Sc4AlInN6 (Cmmm) was studied in PBE+rVV10L (remark: doubtful: the cell and its end members may not have kept one structure), where its energy of mixing from Sc2InN3 and Sc2AlN3 in the I4/mmm structure equals 21.00 meV/atom.